Calculated properties

Q: What does r2SCAN give for iron monoaluminide (space group Pm-3m) (tensile loading in the [100] direction, uniaxial stress state) (remark: a lower, probably false magnetic state was set aside; run without spin, though a magnetic state lies lower at the highest stress; past the first instability in r2SCAN)?
A: The effective elastic modulus of the slowest sound wave at tensile strain ε = 7.5% is 65.6 GPa, the effective elastic modulus of the slowest sound wave at tensile strain ε = 10% is 62.5 GPa and the effective elastic modulus of the slowest sound wave at tensile strain ε = 17.5% is 35.9 GPa.